Task: estimate the r²SCAN result for Hg3Zn3Se5Te (space group P3m1).
Answer: volume per atom 26.9 Å³/atom

Q: What does PBEsol give for ordered Mg0.25Cd0.5Hg0.25S0.5Se0.5 (space group Pm)?
A: The volume per atom is 26.0 Å³/atom.